Computed values

formula	system	method	remark	O 1s core-electron binding energy (CEBE) from the adsorbate-free substrate's vacuum level on a scale anchored to one measured line [eV]	O 1s chemical shift referenced to the substrate's own O 1s line [eV]	initial-state component of the O 1s binding energy shift with respect to the substrate line [eV]	screening component of the substrate-referenced oxygen 1s binding-energy shift [eV]
amorphous HfO2 with 6.7 OH per nm²	surface O atom (bonded to 2 H and Hf; donating an H bond to Cl, donating an H bond to O; 1.2 Å below the adsorbate-free surface's top heavy atom) beside intact adsorbed AlCl3, coverage 0.84 per nm²	r2SCAN ΔSCF on r2SCAN+rVV10 geometries	its lab check passed, but had no case like this; one small patch, and a learned potential made the glass; a bond of the surface opens	537.68	3.33	1.79	1.54